Simulation summary

| Crystal | Space group | System | Functional | Result |
|---|---|---|---|---|
| monoclinic SiGe₅N₈ | Pm | +1.6% (001) biaxial strain | DFT-r2SCAN | maximum first-shell bond length around silicon 1.800 Å; out-of-plane strain normal to (001) -1.300 % |
| orthorhombic HfSi₃O₈ | Fmm2 | - | DFT-PBEsol | maximum first-shell bond length around silicon 1.626 Å |
| monoclinic Pt₄SiGe₃ | Pm | -0.5% (010) biaxial strain | DFT-PBEsol | maximum first-shell bond length around silicon 2.620 Å; out-of-plane strain normal to (010) 0.621 % |
| TiV3Co4Si4 | Pm | -0.8% uniaxial strain along [100] | DFT-PBEsol | maximum first-shell bond length around silicon 2.576 Å; mean strain normal to the load axis 0.236 % |
| W2GeSi3 | Amm2 | -2.25% biaxial strain in the (001) plane | DFT-PBEsol | maximum first-shell bond length around silicon 2.728 Å; out-of-plane strain normal to (001) 1.012 % |
| monoclinic WGeSiO₆ | P2 | +3% uniaxial strain parallel to [001] | DFT-PBE | maximum first-shell bond length around silicon 1.642 Å; mean strain normal to the load axis -1.078 % |
| SiSn | Pmma | -1.6% biaxial strain in the (001) plane | DFT-PBEsol | maximum first-shell bond length around silicon 2.574 Å; out-of-plane strain normal to (001) 1.389 % |
| orthorhombic Ta₃TiSi₈ | C222 | +2.4% uniaxial strain parallel to [010] | DFT-r2SCAN | maximum first-shell bond length around silicon 3.251 Å; mean strain normal to the load axis -0.755 % |
| Ti2PdNiSi4 | Pm | +1.2% uniaxial strain along [001] | DFT-PBEsol | maximum first-shell bond length around silicon 2.963 Å; mean strain normal to the load axis -0.391 % |
| orthorhombic H₂Mg₂SiO₅ | Imm2 | -1% (001) biaxial strain | DFT-r2SCAN | maximum first-shell bond length around silicon 1.639 Å; out-of-plane strain normal to (001) 0.947 % |
| orthorhombic ZnSiO₃ | Ibam | +2% (100) biaxial strain | DFT-PBEsol | maximum first-shell bond length around silicon 1.646 Å; out-of-plane strain normal to (100) -3.446 % |
| orthorhombic SiGe | Pmna | -1% (001) biaxial strain | DFT-r2SCAN | maximum first-shell bond length around silicon 2.392 Å; out-of-plane strain normal to (001) 0.708 % |